- TaTi3Ge2Si6 (space group C2): PET-OMat-S (machine-learned potential) formation energy -0.48 eV/atom
- WHfO4 (space group No. 31): r2SCAN meta-GGA formation energy -2.74 eV/atom